Computed values

1. Ti3Au [P4/mmm]: DFT-HSE06 (remark: without LO-TO splitting) top optical phonon 264 cm⁻¹
2. CuAg2SbS4 [I-42m, No. 121]: DFT-PBEsol (remark: without LO-TO splitting) top optical phonon 310 cm⁻¹
3. Cd3S2Se [Cmc21, No. 36]: DFT-r2SCAN (remark: without LO-TO splitting) top optical phonon 285 cm⁻¹
4. stannite-type InMn2CuSe4 [I-42m, No. 121], (001) plane strained biaxially by -0.75%: DFT-r2SCAN (remark: without LO-TO splitting) top optical phonon 228 cm⁻¹